First-principles data

Within r²SCAN, La10Bi8O27 (P1) is found to have a crystallographic density Dx of 7.10 g/cm^3, a decomposition energy ΔEd (compound minus competing phases) of 3 meV/atom and a cohesion energy of 5.65 eV atom⁻¹.
Within r²SCAN, Hg3Bi (No. 123) is found to have a crystallographic density Dx of 11.30 g/cm^3, a cohesion energy of 0.89 eV atom⁻¹ and a DOS at the Fermi level of 0.291 per eV per atom.
Experimentally, HfSiSe (tetragonal, P4/nmm) has a density of 8.65 g/cm³ (X-ray density). HfSiSe (P-3m1) was studied in r²SCAN+rVV10, where its crystallographic density Dx equals 7.63 g/cm^3, its decomposition energy ΔEd (compound minus competing phases) equals 281 meV/atom, its cohesion energy equals 5.58 eV atom⁻¹ and its DOS at the Fermi level equals 0.20 per eV per atom.
Within r²SCAN+rVV10, Ag2CdSnSe2S2 (C2) is found to have a crystallographic density Dx of 5.39 g/cm^3, a decomposition energy ΔEd (compound minus competing phases) of 16 meV/atom and a cohesion energy of 3.25 eV atom⁻¹.
Within r²SCAN, Ta2BeSi2 (No. 127) is found to have a crystallographic density Dx of 9.93 g/cm^3, a decomposition energy ΔEd (compound minus competing phases) of 310 meV/atom, a cohesion energy of 6.02 eV atom⁻¹ and a DOS at the Fermi level of 0.54 per eV per atom.
Rb3TlCu2Nb2O2Te6 (P21) was studied in r²SCAN, where its crystallographic density Dx equals 4.85 g/cm^3, its decomposition energy ΔEd (compound minus competing phases) equals 45 meV/atom and its cohesion energy equals 3.83 eV atom⁻¹.
Within r²SCAN+rVV10, MgSnN2 (Fd-3m) is found to have a crystallographic density Dx of 6.38 g/cm^3, a decomposition energy ΔEd (compound minus competing phases) of 38 meV/atom and a cohesion energy of 4.24 eV atom⁻¹.
Within r²SCAN+rVV10, RbK28Li3Si32 (No. 148) (non-spin-polarized) is found to have a crystallographic density Dx of 1.78 g/cm^3 and a cohesion energy of 3.05 eV atom⁻¹.
Hg2Pd2O7 (No. 227) was studied in r²SCAN, where its crystallographic density Dx equals 9.24 g/cm^3, its decomposition energy ΔEd (compound minus competing phases) equals 83 meV/atom, its cohesion energy equals 2.99 eV atom⁻¹ and its DOS at the Fermi level equals 0.45 per eV per atom.
KAsF6 (R-3) was studied in r²SCAN, where its crystallographic density Dx equals 3.43 g/cm^3 and its cohesion energy equals 3.77 eV atom⁻¹.
Within r²SCAN, Ni3Pt4Al (No. 123) is found to have a crystallographic density Dx of 15.32 g/cm^3 and a cohesion energy of 5.41 eV atom⁻¹.
HfO (Fm-3m) was studied in r²SCAN, where its crystallographic density Dx equals 13.70 g/cm^3, its decomposition energy ΔEd (compound minus competing phases) equals 761 meV/atom, its cohesion energy equals 6.71 eV atom⁻¹ and its DOS at the Fermi level equals 0.45 per eV per atom.
Within r²SCAN, Ta31Sb5Se4 (P4) is found to have a crystallographic density Dx of 14.37 g/cm^3, a decomposition energy ΔEd (compound minus competing phases) of 97 meV/atom, a cohesion energy of 6.90 eV atom⁻¹ and a DOS at the Fermi level of 0.62 per eV per atom.
L10 TaIr was studied in r²SCAN, where its crystallographic density Dx equals 19.58 g/cm^3, its decomposition energy ΔEd (compound minus competing phases) equals 1 meV/atom, its cohesion energy equals 8.19 eV atom⁻¹ and its DOS at the Fermi level equals 0.68 per eV per atom.
Within r²SCAN+U, Sr5Cu2O8 (No. 139) is found to have a crystallographic density Dx of 5.42 g/cm^3 and a decomposition energy ΔEd (compound minus competing phases) of 39 meV/atom.
KLi2TaSi4O12 (C2) was studied in r²SCAN, where its crystallographic density Dx equals 3.80 g/cm^3 and its cohesion energy equals 6.15 eV atom⁻¹.
Within r²SCAN, CuMgScS3 (No. 160) is found to have a crystallographic density Dx of 3.24 g/cm^3 and a cohesion energy of 4.59 eV atom⁻¹.
TiGeF6 (No. 1) was studied in r²SCAN, where its crystallographic density Dx equals 3.36 g/cm^3, its decomposition energy ΔEd (compound minus competing phases) equals -14 meV/atom and its cohesion energy equals 4.83 eV atom⁻¹.
Measurements on H2Si2O3 (R-3) find a density of 1.88 g/cm³ (293 K). H2Si2O3 (hydrogen silsesquioxane) (No. 160) was studied in r²SCAN+D4, where its crystallographic density Dx equals 1.68 g/cm^3 and its decomposition energy ΔEd (compound minus competing phases) equals 59 meV/atom.
Mg3Zn5Hf4O16 (P2) was studied in revTPSS, where its crystallographic density Dx equals 6.91 g/cm^3.
Within r²SCAN, Ca4Lu2O7 (R-3m) is found to have a crystallographic density Dx of 5.89 g/cm^3, a decomposition energy ΔEd (compound minus competing phases) of 42 meV/atom and a cohesion energy of 6.26 eV atom⁻¹.
Within r²SCAN, ScTaC2 (No. 166) is found to have a crystallographic density Dx of 8.87 g/cm^3, a decomposition energy ΔEd (compound minus competing phases) of -38 meV/atom, a cohesion energy of 7.63 eV atom⁻¹ and a DOS at the Fermi level of 0.12 per eV per atom.
Within r²SCAN, Th3Ni3Sb4 (No. 220) is found to have a crystallographic density Dx of 10.14 g/cm^3, a decomposition energy ΔEd (compound minus competing phases) of -183 meV/atom and a cohesion energy of 5.17 eV atom⁻¹.
As measured, Na2SiO3 (Cmc21) has a density of 2.614 g/cm³. Within r²SCAN, Na2SiO3 (sodium metasilicate) (No. 186) is found to have a crystallographic density Dx of 2.57 g/cm^3, a decomposition energy ΔEd (compound minus competing phases) of 79 meV/atom and a cohesion energy of 5.03 eV atom⁻¹.
Within r²SCAN+rVV10, Ag7Bi8As9 (Pm) is found to have a crystallographic density Dx of 8.81 g/cm^3, a decomposition energy ΔEd (compound minus competing phases) of 36 meV/atom, a cohesion energy of 2.92 eV atom⁻¹ and a DOS at the Fermi level of 0.12 per eV per atom.
In experiments on Mg3TeO6 (rhombohedral Mg3TeO6 type, R-3), the density is 4.47 g/cm³ (X-ray density). Within r²SCAN, Mg3TeO6 (C2/c) is found to have a crystallographic density Dx of 4.44 g/cm^3 and a cohesion energy of 4.75 eV atom⁻¹.
AlB3C3 (No. 182) was studied in r²SCAN, where its crystallographic density Dx equals 2.57 g/cm^3, its decomposition energy ΔEd (compound minus competing phases) equals 113 meV/atom and its cohesion energy equals 6.45 eV atom⁻¹.
Within r²SCAN+D4, Bi2SCl4 (No. 140) is found to have a crystallographic density Dx of 4.93 g/cm^3 and a decomposition energy ΔEd (compound minus competing phases) of 110 meV/atom.
NaCo3O6 (C2/m) was studied in r²SCAN+U+rVV10, where its crystallographic density Dx equals 4.42 g/cm^3 and its decomposition energy ΔEd (compound minus competing phases) equals 45 meV/atom.
Heusler Ru2HfSn (Fm-3m) was studied in r²SCAN+rVV10, where its crystallographic density Dx equals 12.75 g/cm^3, its decomposition energy ΔEd (compound minus competing phases) equals -163 meV/atom and its cohesion energy equals 6.60 eV atom⁻¹.
Within r²SCAN, Zn4PoSe3 (No. 121) is found to have a crystallographic density Dx of 5.94 g/cm^3 and a cohesion energy of 2.64 eV atom⁻¹.
LiZr2O2N (No. 164) was studied in r²SCAN, where its crystallographic density Dx equals 5.80 g/cm^3, its decomposition energy ΔEd (compound minus competing phases) equals 69 meV/atom, its cohesion energy equals 6.45 eV atom⁻¹ and its DOS at the Fermi level equals 0.21 per eV per atom.